{"formula": "Rb2PbZn2S4 (rubidium lead zinc sulfide)", "sg": "C2/m", "xc": "r2SCAN meta-GGA", "volume per atom [Å³ per atom]": 26.3}
{"formula": "Sr2Mg2PdPtSi4", "sg": "C222", "case": "+0.75% biaxial strain in the (100) plane", "xc": "rVV10", "volume per atom [Å³ per atom]": 20.3}
{"formula": "Ga4AlN2P3", "sg": "R3m", "xc": "r2SCAN meta-GGA", "volume per atom [Å³ per atom]": 16.5}
{"formula": "Ba2Ag5BiSe5S", "sg": "Cm", "xc": "r2SCAN meta-GGA", "volume per atom [Å³ per atom]": 25.9}